- As$_2$TeSe$_2$ in R$\bar{3}$m: r2SCAN+D4 bulk modulus 32 GPa
- Ba$_2$Sb$_2$O$_7$ in Imma: r2SCAN modulus of elasticity in shear 76 GPa, Young's modulus of elasticity 193 GPa
- Sc$_2$Ti$_3$IrO$_{12}$ in P321: r2SCAN+U ρ 5.17 g cm⁻³, formation energy with respect to competing phases 29 meV/atom
- Fe$_3$Ga$_5$O$_{12}$ in P$\bar{3}$m1: r2SCAN calculated energy band gap 1.14 eV
- Ta$_4$Nb$_2$Fe$_7$H$_3$ in R32: r2SCAN ρ 10.95 g cm⁻³, formation energy with respect to competing phases 91 meV/atom, cohesive energy 5.33 eV atom⁻¹, D(E$_F$) 0.69 per eV per atom
- MnRh3Sb4 in Aem2: r2SCAN+rVV10 net spin moment 0.00 Bohr magnetons per atom
- Na$_7$In$_2$IO$_{10}$ in C2/m: r2SCAN ρ 4.54 g cm⁻³, formation energy with respect to competing phases 52 meV/atom, cohesive energy 3.68 eV atom⁻¹
- Mg$_2$Pd$_3$Ti$_2$O$_{12}$ in P$\bar{1}$: r2SCAN+U bulk modulus 118 GPa